h-N3W2 by r2SCAN -> D_calc 11.80 g/cc, energy relative to the most stable decomposition products 376 meV per atom, cohesive energy Ec 6.25 eV per atom, Fermi-level density of states 0.37 per eV per atom
AcAl11N2O17Si (#36) by HSE06 -> calculated energy band gap 6.37 eV